First-principles data

[r²SCAN] ZrNi3 (space group P63/mmc): heat of formation = -0.44 eV/atom
[G0W0 with spin-orbit coupling] aurous sulfide (space group Pn-3m): computed Eg = 2.78 eV